Computed values

## Cr$_2$Li$_9$F$_{15}$ in P$\bar{1}$
r2SCAN+U results
ΔH$_f$: -3.15 eV per atom

## Bi$_2$Rb$_2$S$_3$F$_2$ in C2/m
r2SCAN+rVV10 results
ΔH$_f$: -1.57 eV per atom

## Ag$_2$Na$_2$Br$_3$Cl in P4/mmm
r²SCAN results
ΔH$_f$: -1.18 eV per atom

## silver cyanide (AgCN) in R3m
r²SCAN results
ΔH$_f$: 0.47 eV per atom
measured: formation enthalpy 146 kJ/mol (298 K)

## Pb$_2$K$_2$S$_3$ in I2$_1$3
r²SCAN results
ΔH$_f$: -0.96 eV per atom

## Be$_3$Pd$_2$Y in Pmmm
GGA-PBEsol results
ΔH$_f$: -0.48 eV per atom

## SnHfS$_3$ in Pnma
r²SCAN results
ΔH$_f$: -1.29 eV per atom

## ZrY$_2$H$_8$ in R$\bar{3}$m
r²SCAN results
ΔH$_f$: -0.66 eV per atom

## Na$_4$H$_4$O in R3m
rev-vdW-DF2 results
ΔH$_f$: -0.62 eV per atom

## PbNaAs in P6$_3$mc
r²SCAN results
ΔH$_f$: -0.35 eV per atom

## LaPb2 in Cmmm
r²SCAN results
ΔH$_f$: -0.66 eV per atom
measured: LaPb2 (phase not stated): formation enthalpy -180.8 kJ/mol (direct isoperibol calorimetry)

## TlC$_2$O$_2$ in Fmmm
r2SCAN+rVV10 results
ΔH$_f$: -0.64 eV per atom

## Zn$_2$LiNaSb$_2$ in P$\bar{4}$m2
r2SCAN+rVV10 results
ΔH$_f$: -0.38 eV per atom

## RuAsO$_4$ in Cmmm
r²SCAN results
ΔH$_f$: -1.11 eV per atom

## MgPt2Al2 in P-3m1
r²SCAN results
ΔH$_f$: -0.98 eV per atom

## Li7Si2 in R-3m
r²SCAN results
ΔH$_f$: -0.19 eV per atom